{"compound": "pristine MgO (100) facet", "system": "C atom (in C5H7O2; bonded to 3 H and C; one of 2 alike) of reacted acetylacetone (enol) (split into C5H7O2 (on Mg) and H (on O)), coverage 0.71 per nm²", "method": "PBEsol ΔSCF on r2SCAN+rVV10 geometries", "remark": "not checked against measurements; other products may be lower", "ΔE_B(C 1s) relative to C bound to 3 H and C (non-H neighbor at 1.49 Å) in the free Hacac molecule [eV]": -1.69}
{"compound": "(311) twin boundary in rutile SnO2", "method": "r2SCAN", "remark": "not checked against measurements", "separation energy per unit area with respect to the crystal's relaxed free surfaces [J/m2]": 2.47, "energy per unit area to cleave the defect-free crystal along the boundary planes [J/m2]": 3.50}
{"compound": "amorphous Ta2O5 with 4.7 OH per nm², carrying the product of O-H* + Ru(dmbd)(CO)3 → O-Ru(CO)3(dmbd·H)*", "system": "reaction Ru(CO)3(dmbd·H)* + H2 → RuH(CO)3(dmbd·H)* + H* (with that H on an atom that held the fragment), 1.27 nm² cell", "method": "r2SCAN+rVV10", "remark": "a product has no bond to the surface, and might desorb; one patch of a glass that a learned potential made; other bonds change too; the precursor's own reaction is doubtful; the slab has a lower form", "r(H–O) for the bond formed, product structure [Å]": 0.98, "r(Ru–H) for the bond formed, product structure [Å]": 1.65}
{"compound": "reaction Ni(iPr-amd)2(g) + 2 SiH4(g) → NiSi2(s) + 2 CH3CH(CH3)NCHCH3(g) + 2/3 CH3CHCH2(g) + 2 CH3CN(g) + 5 H2(g)", "system": "iPr-amd: N,N'-diisopropylacetamidinate", "method": "optB88-vdW//rev-vdW-DF2", "remark": "this method missed its lab check, putting depositions too far uphill", "electronic energy change of the reaction, ΔE [eV]": 1.63, "reaction Gibbs energy at 200 °C with all gaseous species at partial pressures of 1 bar [eV]": -3.79, "reaction Gibbs energy at 300 °C with all gaseous species at partial pressures of 1 bar [eV]": -4.77, "reaction Gibbs energy at 400 °C with all gaseous species at partial pressures of 1 bar [eV]": -5.75}
{"compound": "wurtzite Al0.67Sc0.33N with Be on 2.08% of the cation sites and O on 2.08% of the anion sites", "system": "stress-free, one quasi-random Al31Sc16BeN47O cell, single domain", "method": "r2SCAN", "remark": "the same calculation in r2SCAN+rVV10 missed its lab check", "piezoelectric modulus d33 [pm/V]": 20.8, "piezoelectric modulus d31 [pm/V]": -7.4, "piezoelectric modulus d15 [pm/V]": -2.1, "thin-film piezoelectric coefficient d33,f along c, substrate-clamped [pm/V]": 11.80}
{"compound": "Pt1 Sb1 Se1", "space_group": "P213, #198", "system": "r2SCAN structure", "method": "r2SCAN + Boltzmann transport with a constant relaxation time", "remark": "this method missed its lab check on Hall coefficients for a constant mean free path; the mean Hall coefficient's sign depends on the scattering that is assumed", "ordinary low-field Hall coefficient R_H at 295 K (negative for electrons) [×10⁻¹⁰ m³/C]": -6.00}
{"compound": "single In dopant replacing a host atom 1.2 Å under the Rh(110) surface", "method": "r2SCAN+rVV10 on rescaled rev-vdW-DF2 geometries", "remark": "the same calculation in rev-vdW-DF2 missed its lab check on pure metals", "ΔE for host + InH3(g) → host with In in place of one Rh + 3/2 H2(g) + Rh(s) [eV]": -3.05, "solute segregation energy (zero at the corresponding site 5.2 Å deep, negative where this site is more stable) [eV]": -0.59}
{"compound": "vacant O site in amorphous In–Ga–Zn oxide (In:Ga:Zn = 3:1:1)", "system": "168-atom sample no. 8, Fermi level at the conduction band minimum, against ½O2", "method": "DD-PBE0", "remark": "a learned potential made the glass; not checked against measurements", "formation energy E^f[X^q] of the lowest-energy site, q = +2 [eV]": 1.86, "formation energy E^f[X^q] of the lowest-energy site, q = 0 [eV]": 2.57}
{"compound": "the aqueous equilibrium HNO3 ⇌ NO3⁻ + H⁺", "system": "ligand, in any protonation state: nitrate", "method": "LC-ωPBE-D3(BJ)/SMD//B3LYP-D4 with no outer waters and a literature proton hydration energy", "remark": "the same calculation in ωB97M-V/SMD missed its lab check; the method's mean absolute error on like measurements is 3.8 log units", "pKa (25 °C)": -3.7}
{"compound": "gaseous SiMe2Br", "system": "name: bromodimethylsilicon", "method": "ωB97M-V//ωB97X-D3(BJ)", "remark": "not checked against measurements", "vertical ionization potential [eV]": 7.66, "adiabatic IE [eV]": 6.56, "electron affinity (vertical) [eV]": 0.92, "adiabatic electron affinity (AEA) [eV]": 1.73, "vertical detachment energy of the anion [eV]": 2.37}
{"compound": "isolated neutral Sc–W atom pair", "system": "lowest electronic state found, head-on collision, by centre-of-mass energy", "method": "scalar-relativistic CCSD(T)", "remark": "not checked against measurements", "minimum approach distance at an energy of 300 eV [Å]": 0.839, "minimum approach distance at an energy of 1000 eV [Å]": 0.616, "minimum approach distance at an energy of 3000 eV [Å]": 0.440}
{"compound": "gas-phase dissociation As(SiMe3)Cl2⁺ → AsCl2⁺ + SiMe3", "method": "ωB97M-V//ωB97X-D3(BJ)", "remark": "not checked against measurements", "dissociation energy at 0 K [eV]": 3.19}
{"compound": "unsupported (100) nanosheet comprising 6 cationic layers of m-Hf0.5Zr0.5O2 (P21/c)", "system": "Hf and Zr in alternate planes, 1×2 cell, bare", "method": "r2SCAN+rVV10", "remark": "not checked against measurements", "surface stress f along the 5.21 Å cell axis (f > 0 for tension) [N/m]": 0.76, "surface stress perpendicular to the 5.21 Å cell edge (tensile positive) [N/m]": -0.53, "unsigned shear surface stress along the cell's 5.21 Å side [N/m]": 0.00}
{"compound": "aqueous oxidation of the Si-Si bond of SiH-Si at a corner of a ten-atom cage cut from silicon and capped with H, as on a (111) face (a cluster model of silicon) by peracetic acid", "system": "3 further explicit waters, etchant at 1 mol/L, one-step oxidation", "method": "B3LYP-D4/C-PCM", "remark": "this method missed its lab check", "ΔG at 25 °C from the lower to the upper of the two points defining the ωB97M-V barrier [kJ mol⁻¹]": 114.0}
{"compound": "β-Ga2O3", "space_group": "C2/m", "system": "Bi on Ga's site, in its lowest form at each charge", "method": "HSE06", "remark": "not checked against measurements", "variation in defect formation energy with Fermi level at the top of the valence band, charge state +2, isotropic volume change of -1.5% [meV]": 181, "variation in defect formation energy with Fermi level at the top of the valence band, charge state +2, isotropic volume change of +1.5% [meV]": -181, "E_form(ε_biax = -2%) − E_form(ε_biax = 0), (001) plane, q = +2, E_F = E_V [meV]": 312, "E_form(ε_biax = +2%) − E_form(ε_biax = 0), (001) plane, q = +2, E_F = E_V [meV]": -135, "formation energy change ΔE_form at the VBM for defect charge +2 (uniaxial stress ∥ [100], -1% strain) [meV]": 14, "formation energy change ΔE_form at the VBM for defect charge +2 (uniaxial stress ∥ [100], +1% strain) [meV]": -14}
{"compound": "4H-silicon carbide", "system": "nearest-neighbor P_Si–V_C pair, 4H polytype, charge +2, spin 1/2, on the quasi-cubic site of C and the quasi-cubic site of Si, about C3v symmetry, nucleus: Si with 4 C at 1.87 to 1.93 Å, 3.05 Å from the atom with the most spin, mean of 3 alike", "method": "r2SCAN on HSE06 geometries", "Voronoi spin population of the atom [electrons]": 0.019}
{"compound": "(0001) surface of β-Si3N4 covered with 6.0 F/nm² and 6.0 NH/nm²", "system": "reaction Si* + F* + Ga(NMe2)3(g) → Si(NMe2)* + GaF(NMe2)2(g) at a top Si atom (originally bonded to 3 N and 1 F), 1.50 nm² cell", "method": "ωB97M-V//r2SCAN+rVV10", "remark": "not checked against measurements", "reaction energy of the ligand's uptake [eV]": 0.16}
{"compound": "4H-SiC (P63mc) with In on 6.25% of the C sites (3.0×10²¹ cm⁻³)", "system": "periodic array of neutral dopants, site beside 4 Si (hexagonal), at the undoped r2SCAN lattice, site symmetry 3m, no spin-orbit coupling", "method": "HSE06 on r2SCAN geometries", "remark": "not checked against measurements", "computed band gap of the pristine host [eV]": 3.137}
{"compound": "Ruddlesden-Popper Sr3Ti2O7 with 2 La for Sr and 2 Na for Sr in 2 formula units", "system": "lowest arrangement found, stress-free, space group Cc, the ideal Ruddlesden-Popper cell's axes a ≤ b, single domain at 0 K and fixed strain", "method": "PBEsol", "remark": "the same calculation in r2SCAN+rVV10 missed its lab check; the cell is polar, so this may be a frozen ferroelectric's response", "effective k value along b over ±1 MV/cm": 83.4, "polarization change ΔP along b under a field of 1 MV/cm applied in the stiffer sense [μC cm⁻²]": 6.79, "energy stored per unit volume in a 1 MV/cm field along the stiffer of the ±b directions [J/cm³]": 3.24, "induced polarization along b at 1 MV/cm for the field polarity with the larger response [μC cm⁻²]": 7.81, "charged energy density for a b-axis field of 1 MV/cm with the dielectrically softer polarity [J/cm³]": 3.85}
{"compound": "α-cristobalite SiO2(101) slab bearing 4.9 NH2 per square nanometer of surface", "system": "band of the rock of CH3 bonded to Si (the 2nd highest in wavenumber of 3 such; 2 modes per cell) at the reacting site after the step N-H* + SiMe3(NMe2) → N-SiMe3* + HNMe2, 1.6 nm² cell", "method": "r2SCAN+rVV10", "remark": "not checked against measurements; one of several forms of this termination; the product may have lower forms", "I_IR per cell (E ⊥ surface) [km/mol]": 3.4}
{"compound": "Mo(PF2)2(PF3)2(a) → Mo(PF2)(PF3)2(a) + PF2(a) on the molybdenum (110) surface", "method": "optB88-vdW//rev-vdW-DF2", "remark": "the same calculation in rev-vdW-DF2 missed its lab check; an earlier saddle may be higher", "activation energy (E_a) relative to the adsorbed reactant state [eV]": 0.55}
{"compound": "reaction TiCp(NH)Cl2* → TiCpCl2* + NH* on N/Ti-terminated TiN(100)", "method": "harmonic transition-state theory on r2SCAN+rVV10//rev-vdW-DF2", "remark": "the same calculation in rev-vdW-DF2 missed its lab check on barriers; a lower path, on which other bonds change too, may exist; a much lower path may exist", "base-10 logarithm of the forward reaction rate constant in s⁻¹ at 200 °C": -10.3, "base-10 logarithm of the forward reaction rate constant in s⁻¹ at 300 °C": -6.5, "base-10 logarithm of the forward reaction rate constant in s⁻¹ at 400 °C": -3.9, "log10 k_b (s⁻¹ per site, unit coverages) at 300 °C": -1.2}
{"compound": "silicon", "space_group": "Fd-3m, #227", "system": "Cu on an interstitial site at the Shockley partial with a 30° angle between Burgers vector and dislocation line, Burgers vector 1/6⟨112⟩, line along ⟨110⟩, glide plane (111), core structure: glide set, with its core atoms paired along the line, one defect per 15.4 Å of line", "method": "dielectric-dependent r2SCAN hybrid on r2SCAN geometries", "remark": "the same calculation in r2SCAN missed its lab check", "defect–dislocation binding energy for q = +1, positive for attraction [eV]": 0.41}
{"compound": "polar orthorhombic Hf0.5Zr0.5O2 (space group 29) with a cation-site Ti fraction of 18.8%", "system": "stress-free, one quasi-random Hf13Zr13Ti6O64 cell, uniform polarization reversal with oxygen crossing the cation planes, through Pbcm", "method": "r2SCAN+rVV10", "transition-state cell volume normalised by the number of cation sites [Å^3]": 31.88, "computed energy band gap (at the transition state) [eV]": 3.28}